Calculated properties

At4 Ge1 Li2 (space group C2/m, #12) by r2SCAN+rVV10 => formation energy -0.69 eV per atom